Crystal	System	Theory	sum of net atomic Bader charges over the adsorbate [e]	Adsorption-induced work function change [eV]	Highest harmonic wavenumber of the adsorbate [cm^-1]
adsorbed N$_{2}$H$_{4}$ on the iridium (211) surface already bearing 1.6 methylcyclopentadienyl groups per square nanometer	1.82 nm² surface supercell	rev-vdW-DF2	0.24	-0.56	3401